DFT-r2SCAN gives Ag-site Zn at the energy barrier top for 1/6[11-2] shear on (111) in Ag (silver) (Fm-3m) a QTAIM charge of Zn in the site adjacent to the fault plane of 0.31 e, a d$_{min}$(Zn–X) at the site nearest the fault plane, X = any neighboring atom of 2.793 Å, a zinc Bader net charge away from the fault (bulk-like site) of 0.31 e, a d$_{NN}$(Zn) far from the fault of 2.873 Å and a relaxation volume far from the fault of -3.1 Å³.
optB88-vdW//rev-vdW-DF2 predicts that Al(CH$_3$)Br* → Al(CH$_3$)* + Br* on Mo(110) (remark: this method puts whole depositions too far uphill; a bond is so stretched that an adsorbate may be little more than its pieces) has a Δ$_r$E for separately adsorbed species of -0.31 eV.
r2SCAN+rVV10 gives wurtzite AlN with Gd on 16.7% of the cation sites ((0001) film at -1% biaxial strain, one quasi-random Al40Gd8N48 cell) (remark: this method missed its lab check) a kt² of 5.7 %.
r2SCAN-D4//ωB97X-D3(BJ) predicts that the gas-phase dissociative electron attachment e⁻ + FeCp(CO)2 → Fe(CO)2 + Cp⁻ (remark: not checked against measurements) has a thermochemical reaction threshold ΔE(0 K) of 2.77 eV.
ωB97M(2) with measured sublimation enthalpies and rev-vdW-DF2's formation energy of the solid gives the reaction 3 Ir(CH2CHCH2)3(g) + 5/2 Si2H6(g) → Ir3Si5(s) + 9 CH3CHCH2(g) + 3 H2(g) (remark: the same calculation in ωB97M-V missed its lab check) a reaction enthalpy at 298 K of -9.97 eV.
a collision-limit estimate on CCSD(T)//PBE0-D3(BJ) gives the gas-phase reaction GeEt → Ge + Et (remark: not checked against measurements) a log₁₀ of the upper-bound high-pressure-limit rate coefficient in s⁻¹ at 200 °C of -8.8, a log₁₀ of the upper-bound high-pressure-limit rate coefficient in s⁻¹ at 300 °C of -4.4 and a log₁₀ of the upper-bound high-pressure-limit rate coefficient in s⁻¹ at 400 °C of -1.3.
RPBE//rev-vdW-DF2 predicts that splitting of chemisorbed Al(C$_2$H$_5$)I into adsorbed Al(C$_2$H$_5$) and an iodine adatom on Al-terminated Al$_3$Ta(110) (remark: the saddle has no imaginary mode on a rigid slab) has an E$_{TS}$ − E$_{IS}$, with the adsorbed reactant as initial state of 0.22 eV.
r2SCAN+rVV10 predicts that Hf$_{0.5}$Zr$_{0.5}$O$_2$ + 6.25 at.% Ga (cation basis), orthorhombic Pbca, antipolar, with 1.56% of O sites empty to balance the dopant charge (σ = 0, single SQS configuration, Hf$_{15}$Zr$_{15}$Ga$_2$O$_{63}$) has an effective CN of Ga of 5.0, a mean interatomic distance from Ga to its bonded neighbors of 1.983 Å, an effective CN of Hf of 6.8, a mean interatomic distance from Hf to its bonded neighbors of 2.132 Å, an effective CN of Zr of 6.7 and a mean interatomic distance from Zr to its bonded neighbors of 2.141 Å.
r2SCAN+rVV10 predicts that the Ir(111) surface carrying 5.2 adsorbed hydrogen atoms per nm², with no termination before adsorption (lateral cell area of 0.76 nm²) (remark: from a provisional projection) has a ⟨ICOHP⟩ of intact Ir–Ir back bonds, before modification, surface Ir sites taking up 1 added H of -1.53 eV and a ⟨ICOHP⟩ of intact Ir–Ir backbonds, after modification, surface Ir with 1 added H of -1.41 eV.
optB88-vdW on rev-vdW-DF2 geometries gives an ordered monolayer of the phosphonic acid C4H11O3P (R-PO(OH)2 → RPO3H* + H*, R = butyl, H* on a surface anion) on bare α-Al$_2$O$_3$(0001) slab (areal density 3.41 nm⁻², 2-molecule supercell) (remark: this kind of calculation missed its lab check; such changes were mostly too negative; protons moved, so the layer isn't quite the equation's product; includes a rearrangement of the surface) a work function change upon coating (vacuum level shift, no band bending) of -0.53 eV.
r2SCAN+rVV10 predicts that oxygen vacancy near the a-HfO$_2$/a-In$_3$GaZn$_2$O$_8$ interface (0.0 Å into the amorphous HfO2 from interface 2, total charge 0, reaction: the O vacancy + H2 → 2 H on its cations) (remark: one path at one site in one model; may include a change elsewhere in the stack; an end point may not be fully relaxed; not checked against measurements) has a reverse activation energy of 0.67 eV.
HSE06 ΔSCF on r2SCAN geometries gives an In atom (with a share of the trapped electrons; neighbours O at 2.14, 2.18, 2.23 and 2.35 Å; nearest metal Ga at 2.70 Å; 3.79 Å from the defect) at an O vacancy holding one H (charge -1; as H on metal; the missing O was bonded to 1 In and 2 Ga; nearest metals Ga at 1.8 Å, In at 2.0 Å, Ga at 2.7 Å, Ga at 3.0 Å and Ga at 3.5 Å) in amorphous In-Ga oxide (In:Ga = 3:1) (remark: not checked against measurements; a learned potential made the glass; it may ionize in a larger cell; metals trap two of the electrons, and in HSE06 such forms are almost never as stable as charge +1; without the cell's charged background, about 0.2 eV higher per unit of positive charge) a ΔBE(In 3d) relative to the In mean in the defect-free film of -0.60 eV.